DFT results

When Ta4Fe3 (P6/mmm) is calculated with MACE-MPA-0 (machine-learned potential), the lowest zone-centre optic mode frequency (negative when imaginary) is 84.40 cm-1.

When zinc carbodiimide (ZnCN2) (R-3m) is calculated with GGA-PBEsol, the lowest zone-centre optic mode frequency (negative when imaginary) is 180.0 cm-1, the photon energy at which the absorption coefficient reaches 10 μm⁻¹ is 3.924 eV, the reflectance (589 nm) is 18.00 %, the RI at 589 nm is 2.474, the imaginary part of the refractive index at 589 nm is 0.000 and the RI at 193 nm is 1.909.

When V4WIr5 (P4/mmm) is calculated with MACE-MPA-0 (machine-learned potential), the lowest zone-centre optic mode frequency (negative when imaginary) is 41.79 cm-1.

When Si5Ge6C (P3m1) is calculated with PET-OMAD-S (machine-learned potential), the lowest zone-centre optic mode frequency (negative when imaginary) is 46.80 cm-1.

We ran PET-MAD-S 1.6 (machine-learned potential) on Mg5Ag3 (Cmmm) and found that its lowest zone-centre optic mode frequency (negative when imaginary) is 40.02 cm-1.

When SiBi3O7 (C2221) is calculated with MACE-MPA-0 (machine-learned potential), the lowest zone-centre optic mode frequency (negative when imaginary) is -32.26 cm-1.

When Au5Cu3 (I4mm) is calculated with HSE, the lowest zone-centre optic mode frequency (negative when imaginary) is 55.31 cm-1.

We ran PET-OMat-S (machine-learned potential) on MoCr2AlC2 (P63/mmc) and found that its lowest zone-centre optic mode frequency (negative when imaginary) is 52.46 cm-1.

When NbMn2Fe (P4/mmm) is calculated with SevenNet-0 (machine-learned potential), the lowest zone-centre optic mode frequency (negative when imaginary) is 114.4 cm-1.

We ran GGA-PBEsol on HfPdAuAl (F-43m) and found that its lowest zone-centre optic mode frequency (negative when imaginary) is 76.36 cm-1.

When Zr3Ga5 (Pmmm) is calculated with SevenNet-l3i5 (machine-learned potential) (remark: doubtful: it relaxed to a cell whose proportions differ from the given one's by over 8%), the lowest zone-centre optic mode frequency (negative when imaginary) is 56.52 cm-1.

We ran SevenNet-0 (machine-learned potential) on SrNiPdSn (P-6m2) and found that its lowest zone-centre optic mode frequency (negative when imaginary) is 38.94 cm-1.